r2SCAN meta-GGA predicts that SnSc3O in Pm-3m (remark: the crystal is unstable) has an energy released on reaction with solid magnesium of 1.52 eV per Mg atom.
r2SCAN+rVV10 gives La(111) on TiN(110) (rock salt structure) a work of separation of 3.03 J m-2, an adhesion work (no more than twice the surface energy of the metal) of 1.70 J m-2, a Young contact angle θY of 0 ° and a film–substrate separation of 2.03 angstrom.
r2SCAN+rVV10 with HSE06 band edges gives the cubic LaPb3 (111)/hexagonal CaIn2P2 (0001) interface (remark: this method failed a lab check: a barrier's change between two metals on one substrate) an electron injection barrier of 0.999 eV and a hole injection barrier of 0.142 eV.
HSE06 with r2SCAN's spin-orbit shift gives a vertical CF/PdS2 heterostructure of monolayers a calculated bandgap of PdS2 of 2.21 eV and a calculated bandgap of CF of 4.91 eV.
r2SCAN+rVV10 with HSE06 band edges predicts that the tetragonal CoPt (001)/cubic CdS (100) interface (remark: this method failed a lab check: a barrier's change between two metals on one substrate) has an electron injection barrier of 0.807 eV and a hole injection barrier of 1.30 eV.
r2SCAN+rVV10 with HSE06 band edges predicts that a Ni (001)/wurtzite-type BeO (10−10) stack has an electron injection barrier of 5.22 eV.
r2SCAN+rVV10 with HSE06 band edges gives Fd-3m NdMg2(110) on I-42d CdSnAs2(110) (remark: this method failed a lab check: a barrier's change between two metals on one substrate; 4f levels left out) an electron injection barrier of -0.287 eV and a hole injection barrier of 0.478 eV.
r2SCAN+rVV10 with HSE06 band edges predicts that the tetragonal GeO2 (100)/cubic CaTe (100) heterointerface has a band offset VBM(GeO2) − VBM(CaTe) of -2.96 eV and a band offset CBM(GeO2) − CBM(CaTe) of -1.24 eV.
r2SCAN meta-GGA predicts that the (20-1) Ti3GeO8 surface in P2/m has a surface formation energy of 0.8 J m-2.
r2SCAN+rVV10 with HSE06 band edges gives the cubic MgAl2O4 (100)/orthorhombic CaSnO3 (010) heterointerface, coincidence cell 2 a band offset VBM(MgAl2O4) − VBM(CaSnO3) of 0.239 eV and a band offset CBM(MgAl2O4) − CBM(CaSnO3) of 3.30 eV.
r2SCAN+rVV10 gives a tetragonal TaO2 (110)/cubic Fe3Al (111) stack a work of separation of 2.15 J m-2, a d_min (film–substrate) of 1.94 angstrom and a ΔΦ (TaO2 relative to Fe3Al) of 1.18 eV.
r2SCAN+rVV10 with HSE06 band edges gives the tetragonal ZrO2 (001)/tetragonal InGaAs2 (001) [zincblende (100)] heterointerface, coincidence cell 2 a band offset VBM(ZrO2) − VBM(InGaAs2) of -4.25 eV and a band offset CBM(ZrO2) − CBM(InGaAs2) of 0.880 eV.